First-principles data

## V2B3 (Cmcm), at 600 K
r²SCAN results
remark: metallic, and in good metals electrons carry most of the heat; by r2SCAN, their part is 56 W/(m K) at 300 K; the lattice part leaves out scattering by electrons, so may be too high
a-axis phonon thermal conductivity κph: 41 W m⁻¹ K⁻¹
κph ∥ b: 28 W m⁻¹ K⁻¹
lattice thermal conductivity along [001]: 48 W m⁻¹ K⁻¹

## Bi₂RuO₆ (P4₂/mnm), at a temperature of 300 K
r²SCAN results
third- to second-order force ratio F3/F2 in percent at classical thermal displacements: 17
four-phonon share of heat-carrying phonon scattering in per cent: 10
coherence contribution to lattice thermal conductivity in percent: 16